## rhombohedral HfZr3S8 in R-3m, rhombohedral, sheet, layer count 1
LDA results
E_form: -1.74 eV per atom

## monoclinic KGdPdO3 in C2/m, monoclinic, neutral V_O (next to 1 Pd), 36-atom host supercell
HSE06 results
calculated largest spacing between adjacent energy levels near the Fermi level: 1.898 eV
calculated energy of the lowest unoccupied state relative to the highest occupied state: 1.898 eV
total magnetic moment per cell: 42 μ_B
maximum local spin moment: 6.941 μ_B

## orthorhombic SnSiGe2 in Pmm2, orthorhombic, neutral V_Ge (site 3 of 6), 32-atom host supercell
r²SCAN results
mean radial shift ⟨Δr⟩ of the defect's first neighbours (negative if inward): -0.131 Å
maximum host-atom displacement: 0.433 Å

## tetragonal HfMnAu4 in P4/mmm, tetragonal
PBEsol results
DOS near E_F (about ±0.2 eV): 0.428 states/eV per atom
spin polarization around the Fermi energy: 17.20 %
G_VRH: 46.61 GPa
VRH Young's modulus: 127.5 GPa
C11: 179.9 GPa
C12: 156.5 GPa